Simulation summary

CoFe3Ni2 (C2/m, monoclinic) by SevenNet-0 (machine-learned potential) -> GH 49.47 GPa, Young's modulus (Voigt–Reuss–Hill average) 133.3 GPa, Poisson's ratio νH in the Hill approximation 0.347, longitudinal acoustic velocity (polycrystalline average) 5.018 km s⁻¹, speed of sound (shear waves, polycrystal) 2.428 km s⁻¹, Debye temperature from elastic constants 361.6 K
ordered GeS1.5Se0.5 (P3m1, trigonal) by rev-vdW-DF2 -> a 3.475 angstrom, lattice constant c 23.54 angstrom, density 4.322 g/cc, mean NN distance 2.459 angstrom
In2BSb3 (P-3m1), +2% biaxial strain in the (11-20) plane, other dimensions held by PBEsol -> mean density of states in a window of roughly ±0.2 eV centred on EF 0.443 states/eV per atom, ⟨σ∥⟩ (tension positive) 2.204 GPa
FeMnNi9Pt (P4mm, tetragonal), +4.5% shear strain between [001] and [110] by PBEsol -> mean density of states in a window of roughly ±0.4 eV centred on EF 1.143 states/eV per atom, near-EF spin polarization -33.84 %, largest local spin magnetic moment μ_spin 3.196 μB, strain energy 10.00 meV/atom, shear stress τ 6.389 GPa
anti-CdCl2-type dicesium oxide (R-3m, rhombohedral), +2% biaxial strain in the (0001) plane by PBEsol (remark: without LO-TO splitting) -> maximum zone-center phonon frequency (no LO-TO splitting) 273 1/cm
tungsten triselenide (WSe3) (P6/mmm, hexagonal) by LDA (remark: doubtful: it includes the strain energy of another functional's geometry) -> enthalpy of formation 0.23 eV per atom
NiSi2 (Fm-3m) by vdW-DF2 -> incompressibility 113 GPa
ordered Cd0.5Zn0.5S (P3m1, trigonal), +2.4% biaxial strain in the (0001) plane by PET-OMat-S+D3(BJ) (machine-learned potential) -> cell volume per atom 22.9 Å³ per atom
Mg3Sb2 (P-3m1), -3% biaxial strain in the (10-10) plane by LAK -> strain energy 11.81 meV/atom, ⟨σ∥⟩ (tension positive) -2.464 GPa
Si6Ta2V (Fmmm, orthorhombic) by SevenNet-l3i5 (machine-learned potential) (remark: without LO-TO splitting) -> maximum zone-center phonon frequency (no LO-TO splitting) 429 1/cm
O2Pb3S (P-3m1, trigonal) by r2SCAN -> mean density of states in a window of roughly ±0.2 eV centred on EF 0.015 states/eV per atom
NbSe4W, two-dimensional crystal, +1.5% biaxial strain in its plane by SevenNet-l3i5 (machine-learned potential) -> strain energy 5.129 meV/atom, mean normal membrane stress (tension positive) 1.593 N/m